Calculated properties

Pd_4 cluster on a 1T-SnS$_2$ monolayer, lowest flat-lying form by r²SCAN+rVV10 (remark: the flat form isn't level) => shortest Pd-Pd bond length in the cluster 2.70 angstrom, closest contact with a surface S atom 2.29 angstrom, cluster net charge from Bader analysis 0.43 e, μ$_{spin}$(cluster), Hirshfeld 0.0 μB, cluster–substrate binding energy excluding the relaxation of the detached cluster (positive = bound) 9.68 eV
bare p(2×2)-reconstructed Si(100) with tilted dimers, reaction Zr(NEtMe)4 → Zr(NEtMe)3* + NEtMe* (dissociative adsorption), 1.18 nm² cell by r²SCAN+rVV10 => new Zr-Si bond length in the product 2.82 angstrom, new N-Si bond length in the product 1.74 angstrom
β-gallium sesquioxide, Pd on the Ga site, on the Ga site with 6 O neighbours at a mean 2.00 Å, net spin 0 μB at charge +1 and 1 μB at charge 0 by HISS (remark: such values missed their lab check) => PL band width W(0 K) for electron capture by the +1 state 0.61 eV
indium gallium zinc oxide (InGaZnO$_4$) (P2/m), defect pair of N on the O site and antisite Zn on the Ga sublattice, with its cations ordered, on the O site with 2 Ga + 2 Zn neighbours at a mean 2.03 Å, net spin 1 μB at charge -1 and 0 μB at charge -2 by HSE06 (remark: the pair isn't bound at some charges) => ΔQ (-1/-2) 4.83 amu^½ Å, peak atomic displacement for the -1/-2 charge-state pair 0.37 angstrom